Simulation summary

Crystal; Space group; Case; Theory; Remark; Result; measured
VRuFePt; Pmmm, #47; -; r²SCAN; doubtful; "density of states within about 0.2 eV of the Fermi level 0.690 states/eV per atom; mean Fermi velocity 3.880 10⁵ m/s; spin polarisation near the Fermi level -51.43 %; largest spin moment on one atom 3.093 μB"; -
LuSbO4; P2_1/c, #14; cell parameters taken from LuBiO4; HSE06; -; "mean distance to the nearest neighbour 2.030 Å; mean distance from the Sb site to its 6 nearest neighbours 2.018 Å"; -
Ca7Bi3O2; I4/mmm, #139; -; LDA; -; volume 23.5 Å³/atom; -
Sn3Cl2Br4; P-3m1; -; LDA; -; volume 30.2 Å³/atom; -
CuGaTeS; Cc, #9; -; B3PW91; -; calculated smallest direct gap 1.916 eV; -
Cd5Be2S6Se; R3m, #160; -; r²SCAN; -; hole mass (harmonic mean over directions) 0.489 m_e; -
C14 TaCo2; -; (0001) in-plane biaxial strain of +0.5%; EAM (force field); -; "energy relative to the unstrained cell 0.636 meV/atom; mean in-plane stress, positive in tension 1.490 GPa"; -
Ti2InSi; P4/mmm, #123; -; GGA-PBEsol; -; elastic Debye temperature 372.8 K; -
ReMoSe4; Cmm2, #35; -; rev-vdW-DF2; -; formation energy -0.40 eV/atom; -
ordered Ta0.5Nb0.5N; Cm, #8; -; GGA-PBEsol; -; calculated band gap 0.00 eV; -
Zn3TlFeO6; R3m, #160; -; r²SCAN; doubtful; volume 12.3 Å³/atom; -
PuRhIn; P-62m, #189; -; HSE06; not the ground state; "density of states within about 0.2 eV of the Fermi level 0.591 states/eV per atom; spin polarisation near the Fermi level 16.47 %; largest spin moment on one atom 4.911 μB"; -
Ca3Cu2O5; Immm, #71; -; MS1; -; calculated band gap 0.00 eV; -
Sr3LiPd3; Cmcm, #63; -; LDA; -; density of states within about 0.4 eV of the Fermi level 0.416 states/eV per atom; -
Co2InAg3Cu4; Amm2, #38; -; r²SCAN; -; calculated band gap 0.00 eV; -
Ta6Bi2P; P-62m; -; GGA-PBEsol; -; formation energy 0.01 eV/atom; -
platinum disulfide; P-3m1, #164; cell parameters taken from NiS2; M06-SX; -; calculated band gap 0.65 eV; unstrained PtS2 (phase not stated): band gap 1.03 eV (indirect)
WMo6; C2/m, #12; -; GGA-PBEsol; -; volume 15.4 Å³/atom; -
In2AlSb3; I4/mmm, #139; ε_[110] = -1.5%, uniaxial; r²SCAN; -; mean transverse strain 0.327 %; -
Cs2MnCl5Br; I4mm; spins parallel; GGA-PBEsol; -; net magnetic moment 0.33 μB/atom; -
SrTl2As2; R-3m, #166; -; HSE06; -; calculated band gap 0.00 eV; -
YScSn6; P4/mmm, #123; -; r²SCAN; -; calculated band gap 0.00 eV; -
In4N3P; Cc, #9; -; MS0; -; energy relative to the Pm order 2.869 meV/atom; -
Au4Ag4Si; I4/mmm, #139; -; r²SCAN; -; "density 13.45 g/cm³; mean distance to the nearest neighbour 2.769 Å; lattice constant a 9.347 Å; lattice constant c 3.526 Å; mean distance from the Si site to its 12 nearest neighbours 2.886 Å"; -
K4HgP2; R-3m, #166; -; GGA-PBEsol; -; formation energy -0.38 eV/atom; -
Zr2TiCo3Cu6; Fmmm; +0.8% biaxial strain in the (001) plane; r²SCAN; -; volume 13.0 Å³/atom; -
zirconium dodecaboride; Fm-3m, #225; -; PBEsol+SOC; -; density of states within about 0.4 eV of the Fermi level 0.100 states/eV per atom; -
MgGeBi2; P4/mmm; on the lattice of MgSnBi2; rSCAN; doubtful; "density of states within about 0.2 eV of the Fermi level 0.500 states/eV per atom; mean Fermi velocity 9.236 10⁵ m/s"; -
GaBN2; P-4m2, #115; +2% strain along [110], no Poisson relaxation; vdW-DF2; -; calculated band gap 3.54 eV; -
C10H10Cl4N2Pt; C2/m, #12; P = 1.5 GPa; r2SCAN+D3(BJ); -; mean electron effective mass 2.40 m_e; -
Ta7Ni6; R-3m, #166; -; EAM (force field); -; bulk modulus 149 GPa; -
Ni4Cu3; I4/mmm, #139; -; GGA-PBEsol; -; lowest optical phonon at the zone centre (negative if imaginary) 87.62 cm⁻¹; -